{"compound": "hydroxylated α-quartz SiO₂(101̄0) with 7.6 vicinal silanols nm⁻²", "system": "etch step (*O)SiF3 + HF(g) → *OH + SiF4(g) (HF breaking the last Si-O back bond, with a neighbouring group of the surface as the proton's relay; once the site has reacted with 2 HF), 1.31 nm² cell", "method": "r2SCAN+rVV10", "remark": "not checked against measurements; a better way to the gas may need less; other bonds change too", "desorption energy of the gaseous product [eV]": 0.39}
{"compound": "otherwise hydrogen-terminated Ge(001) 2x1 surface", "system": "reaction SnH2* → Sn* + H2(g) (elimination from an adsorbed fragment; the group's H leaves with one of its own H atoms) bridging neighbouring atoms of two dimers in one row (Ge and Ge), 2.56 nm² cell", "method": "HSE06-D3(BJ)//r2SCAN+rVV10", "remark": "not checked against measurements; includes a rearrangement after desorption", "desorption energy of the gaseous product [eV]": -0.30}
{"compound": "chlorine-covered Si(001) with a (2×1) reconstruction", "system": "reaction P(SiH3)3(g) + Cl* → P(SiH3)2* + SiH3Cl(g) (exchange with a surface group; the two bonds swap partners) at a surface Si atom, 2.36 nm² cell", "method": "HSE06-D3(BJ)//r2SCAN+rVV10", "remark": "not checked against measurements; includes a rearrangement after desorption", "desorption energy of the gaseous product [eV]": -0.20}
{"compound": "Cl/NH-terminated β-Si₃N₄(0001) (6.0 Cl/nm², 6.0 NH/nm²)", "system": "etch step (*N)2(*NH)SiCl + HF(g) + HF(g) → (*N)(*NH)SiClF + *NH + HF(g) (HF breaking the Si-N back bond (to *N), with a second HF as the proton's relay), 1.50 nm² cell", "method": "RPBE//r2SCAN+rVV10", "remark": "not checked against measurements; a better way to the gas may need less", "desorption energy of the gaseous product [eV]": 0.07}